Mn-Fe compound MnFe5 (Cmmm) by r²SCAN => shear modulus 63.3 GPa, Young's modulus 167 GPa, Poisson ratio 0.31, density 7.53 g/cm³, hydrostatic bulk modulus 149 GPa, universal anisotropy index 3.3
Ca(ClO2)2 (Ccce) by r2SCAN+rVV10 => hole density of states mass 6.4 m_e, effective density of valence states at 300 K 4.1e+20 per cm³, distance to the next valence band 0.00 eV
Ag-Au-Sn compound AgAuSn2 (R3m) by r²SCAN => mean Bader charge (Ag) -0.10 e, mean Bader charge (Au) -0.85 e, mean Bader charge (Sn) 0.47 e
thallium strontium indium chloride Tl2SrInCl5 (Cmc21) by r2SCAN+rVV10 => electrons per atom (filled shells, Tl 6s) 1.9, band centre from the valence band top (filled shells, Tl 6s) -3.54 eV, electrons per atom (filled shells, Tl 6p) 0.8, electrons per atom (filled shells, In 5s) 1.9, band centre from the valence band top (filled shells, In 5s) -1.95 eV, electrons per atom (filled shells, In 5p) 0.8
Ni-Pd-Pt compound NiPdPt2 (P4/mmm) by r²SCAN => magnetisation 0.43 T, spin polarisation at Fermi level -44 %
lithium iron chloride Li3Fe2Cl8 (C2/m) by r2SCAN+U => electrons per atom (filled shells, Fe 3d) 6.0, band centre from the Fermi level (filled shells, Fe 3d) -5.52 eV, electrons per atom (filled shells, Cl 3p) 5.6, band centre from the Fermi level (filled shells, Cl 3p) -2.95 eV
lanthanum nickel silver phosphide La2Ni4AgP3 (P-4m2) by r²SCAN => states at the Fermi level 0.49 per eV per atom
lead manganese protactinium oxide PbMnPa2O8 (Cmmm) by r²SCAN => volume 14.6 Å³ per atom
Rh-Pd-Au-Sn compound RhPdAuSn (Pmmm) by r²SCAN => mean Bader basin volume (Rh) 16.4 Å³, mean Bader basin volume (Pd) 15.9 Å³, mean Bader basin volume (Au) 18.1 Å³, mean Bader basin volume (Sn) 15.3 Å³
Sc4Mg (I4/mmm) by r²SCAN => unscreened plasma energy of free electrons 2.73 eV, least unscreened plasma energy over polarisations 2.10 eV, lowest plasmon 4.94 eV, width of clear window above plasmon 0.00 eV, plasmonic quality −ε1/ε2 at 633 nm 0.22, sunlight absorbed by an opaque piece 44 %
Ni-Pd-Pt compound Ni6PdPt3 (P21/m) by r²SCAN => nearest neighbours (Ni–Pt) 2.51 Å, nearest neighbours (Ni–Ni) 2.54 Å, nearest neighbours (Ni–Pd) 2.57 Å
La5ScIn6 (Immm) by r²SCAN => colour CIELAB (L*) 82, colour CIELAB (a*) -3, colour CIELAB (b*) 3, colour CIELAB (C*) 4